Simulation summary

Task: estimate the DD-RSH-CAM result for a manganese dopant on an aluminum site (Mn_Al) in gallium aluminum phosphide GaAl3P4 [P-43m] (ordered phase of the alloy) (remark: this charge state isn't settled).
Answer: distance from the Mn atom to its nearest neighbour, P (charge +1) 2.45 Å, displacement of the Mn atom from the lattice site (charge +1) 0.02 Å, distance from the Mn atom to its nearest neighbour, P (charge 0) 2.46 Å, displacement of the Mn atom from the lattice site (charge 0) 0.00 Å, distance from the Mn atom to its nearest neighbour, P (charge -1) 2.48 Å and displacement of the Mn atom from the lattice site (charge -1) 0.00 Å